ωB97X-V predicts that the initial complex of MoHCl4 with BH3 on the gas-phase ligand-exchange pathway to MoH2Cl3 + BH2Cl (S = 1/2) has a r(B–Cl) for the bond made in the reaction of 3.14 Å and a Mayer bond order of the B–Cl bond formed in the reaction of 0.00.